Calculations on trigonal Al2Ga2Sb3As [P3m1] with HSE06 (remark: doubtful: it includes the strain energy of another functional's geometry) yield a formation enthalpy of -0.31 eV per atom.